DFT results

compound	system	functional	remark	μ of the departing fragment within its integration spheres at 26.04 fs [Bohr magnetons]	μ of the departing fragment within its integration spheres at 50.04 fs [Bohr magnetons]	μ of the departing fragment within its integration spheres at 80.04 fs [Bohr magnetons]	μ of the departing fragment within its integration spheres at 113.04 fs [Bohr magnetons]	μ of the departing fragment within its integration spheres at 149.04 fs [Bohr magnetons]	μ of the departing fragment within its integration spheres at 191.04 fs [Bohr magnetons]
amorphous HfO2 with 6.7 OH per nm², then modified (OH replaced by Br: 6.7 per nm²)	recoil ejection of HfBr3 from the surface, kick along the outward normal to the group HfBr3 as a whole with ligands that it shared with its neighbours, which has 2 Hf-O and 1 Br-Hf bonds to the surface and whose Hf lies 2.07 Å below the highest atom, 1.19 nm² cell at 0 K, one trajectory after a recoil of 10.58 eV, the departing fragment being the kicked atoms with any ligands that hung on them, less any that have broken away	r2SCAN molecular dynamics	a learned potential made the glass	0.00	0.00	0.00	0.00	0.00	0.00